compound & symmetry & system & functional & remark & formation energy [eV atom⁻¹] \\
\hline
Sn2Si4CGe5 & R3 & - & PBEsol & - & 0.22 \\
Na2PbGeCl6 & R3 & - & PBEsol & - & -1.33 \\
B2 SmTl & - & - & PBEsol & - & -0.47 \\
Mn$_2$FePtNi$_6$Pd$_2$ & P1, triclinic & - & r2SCAN & - & -0.22 \\
SrSnTeO$_6$ & P312, trigonal & - & MACE-MPA-0+D3(BJ) (machine-learned potential) & - & -2.06 \\
AlSiP$_3$ & Pnma, orthorhombic & - & PBEsol & - & -0.34 \\
ZnCu$_2$Al$_2$Te$_6$ & P1, triclinic & - & PBEsol & - & -0.22 \\
Zr$_2$MoN$_3$ & C2/m, monoclinic & - & BEEF-vdW & doubtful: it includes the strain energy of another functional's geometry & -1.17 \\
RuSbS & P2$_1$, monoclinic & - & HSE06 & - & -0.60 \\
VSn$_2$S$_6$ & R$\bar{3}$, rhombohedral & sheet, 1 layer & rVV10 & - & -0.50 \\
PtSn$_2$ & P2$_1$/c, monoclinic & - & HSE06 & doubtful: it includes the strain energy of another functional's geometry & -0.50 \\
Zn$_6$TeSe$_5$ & C2, monoclinic & - & r2SCAN & - & -0.61 \\
CaV$_2$Ga$_4$ & I4/mmm, tetragonal & - & PBEsol & - & -0.34 \\
MgZnGeO$_4$ & Cm, monoclinic & - & SevenNet-0+D3(BJ) (machine-learned potential) & - & -1.86 \\
Ta$_4$Co$_3$IrGe$_4$ & Pm, monoclinic & - & PBEsol & - & -0.48 \\
Al$_3$B$_5$N$_5$P$_3$ & Cm, monoclinic & sheet, 1 layer & LDA & doubtful: it includes the strain energy of another functional's geometry & -0.73 \\
SnMoSe4 & Cm & - & r2SCAN+rVV10 & - & -0.31 \\
BaPdCuSb$_2$ & P4/nmm, tetragonal & - & LDA & doubtful: it includes the strain energy of another functional's geometry & -0.67 \\
Ti6Co2NiPd3 & Cmmm & - & WC & doubtful: it includes the strain energy of another functional's geometry & -0.47 \\
Hf3ZrCo4Zn2 & C2 & - & r2SCAN & - & -0.29 \\
Ba$_3$SrCa$_2$Tc$_2$O$_{12}$ & P$\bar{4}$, tetragonal & - & HSE06 & doubtful: it includes the strain energy of another functional's geometry & -2.36 \\
NaRuPb$_2$O$_6$ & P2$_1$/c, monoclinic & - & PBEsol & doubtful & -1.17 \\
ZrPdSn & Pnma, orthorhombic & - & r2SCAN & doubtful: it includes the strain energy of another functional's geometry & -0.70 \\
Ta$_2$Mo$_2$CN & P$\bar{3}$m1, trigonal & - & LDA & doubtful: it includes the strain energy of another functional's geometry & -0.51 \\
TaTiRu$_6$ & Pmm2, orthorhombic & - & BEEF-vdW & doubtful: it includes the strain energy of another functional's geometry & -0.17 \\
BiSb$_5$Se$_4$S$_2$Te$_3$ & P1, triclinic & - & r2SCAN & doubtful: it includes the strain energy of another functional's geometry & -0.20 \\
Ca$_2$Ni$_2$Zn & Immm, orthorhombic & - & LDA & doubtful: it includes the strain energy of another functional's geometry & -0.21 \\
Ca$_2$Cu$_3$Ga & P6$_3$/mmc, hexagonal & - & PET-MAD-S 1.6 (machine-learned potential) & - & -0.22 \\
Zr2Cu3Ga & Fmmm & - & PET-OMat-S (machine-learned potential) & - & -0.28 \\
La3Ag2Al4 & C2/m & - & vdW-DF-C09 & doubtful: it includes the strain energy of another functional's geometry & -0.40 \\
Ir4Co & I4/m & - & SevenNet-l3i5 (machine-learned potential) & - & -0.05 \\
YNi$_2$SiP & I4mm, tetragonal & - & r2SCAN & - & -1.03 \\